Calculated properties

We ran rev-vdW-DF2 on a sheet of Sb2OS2 in C2/m (1 layer) and found that its VBM depth below vacuum is 5.5 eV.

When a nanosheet of monoclinic ordered In₀.₅Ga₀.₅Se in #8 (1 layer) is calculated with PBE+D3(BJ), the VBM depth below vacuum is 5.9 eV.

We ran PBE+D3(BJ) on a sheet of Bi2SSeTe in R3m (1 layer) (remark: doubtful) and found that its VBM depth below vacuum is 5.4 eV.

When a trigonal Zn₃SSe₂(11-20) slab in #156 (6.0 Å film) is calculated with GGA-PBE, the VBM depth below vacuum is 5.8 eV.

When a neutral Bi-on-Sc antisite in a sheet of ScGeBiTe4 (28-atom cell) is calculated with DFT-LDA (remark: doubtful), the VBM depth below vacuum is 5.9 eV.

We ran GGA-PBE on a tetragonal SiGe₅(100) slab in #119 (6.0 Å film, hydrogen-capped) and found that its VBM depth below vacuum is 4.6 eV.

We ran SCAN on a nanosheet of GaS (gallium(II) sulfide) and found that its VBM depth below vacuum is 6.6 eV.

When a nanosheet of rhombohedral bismuth selenide in #166 (1 layer) is calculated with DFT-LDA, the VBM depth below vacuum is 6.0 eV.

We ran optB88-vdW on a (110) slab of SrF₂ (strontium fluoride) (about 8 Å thick) and found that its VBM depth below vacuum is 6.8 eV.

We ran HSEsol on a monoclinic SnGe₂Se₃(010) slab in #8 (4.0 Å film) and found that its VBM depth below vacuum is 5.3 eV.

We ran r2SCAN meta-GGA on the (110) surface of SnSi3 in C2/m (11.6 Å film, hydrogen-capped) and found that its VBM depth below vacuum is 4.9 eV.

We ran DFT-LDA on the (11-20) surface of ilmenite-type ZnGeO3 in R-3 (7.5 Å film) and found that its VBM depth below vacuum is 7.5 eV.

We ran GGA-PBEsol on an orthorhombic HgCd₂STe₂(010) slab in #44 (8.9 Å film) and found that its VBM depth below vacuum is 5.2 eV.

When a cubic NaKSe(110) slab in #216 (12.9 Å film) is calculated with GGA-PBE, the VBM depth below vacuum is 4.0 eV.

When a tetragonal ThHfSi₂O₈(100) slab in #119 (3.4 Å film) is calculated with HSE06 hybrid DFT, the VBM depth below vacuum is 8.0 eV.

We ran PW91 on an orthorhombic Ga₂NP(100) slab in #31 (5.2 Å film) and found that its VBM depth below vacuum is 5.6 eV.

When the (010) surface of Al3PAsSb in Cm (8.2 Å film) is calculated with GGA-PBEsol, the VBM depth below vacuum is 5.3 eV.

When a monoclinic Ga₂AlIn₃P₃As₃(010) slab in #8 (6.1 Å film) is calculated with r²SCAN+D3(BJ), the VBM depth below vacuum is 5.4 eV.

When a nanosheet of rhombohedral ZnSnSe₂ in #160 (4 layers) is calculated with DFT-LDA (remark: doubtful), the VBM depth below vacuum is 6.3 eV.

When the (100) surface of HfTiO4 in I-4m2 (7.7 Å film) is calculated with GGA-PBE, the VBM depth below vacuum is 6.8 eV.

When a (001) slab of HfO₂ (hafnium oxide) (about 10 Å thick, with Se for the outermost O) is calculated with r2SCAN meta-GGA, the VBM depth below vacuum is 6.9 eV.

When the (10-10) face of cinnabar (mercury sulfide) (4.8 Å film) is calculated with HSE06 hybrid DFT (remark: doubtful: a label or description may not fit the structure that was computed), the VBM depth below vacuum is 6.5 eV. When HgS (phase not stated) is measured, the ionisation energy is 5.9 eV (photoelectric threshold).

We ran PBE+D3(BJ) on a nanosheet of monoclinic ordered MoS₁.₅Te₀.₅ in #11 (2 layers) and found that its VBM depth below vacuum is 5.9 eV.

We ran PBE0@PBE on a (110) slab of InAs (indium arsenide) (about 9 Å thick, with Sb for the outermost As) and found that its VBM depth below vacuum is 5.1 eV.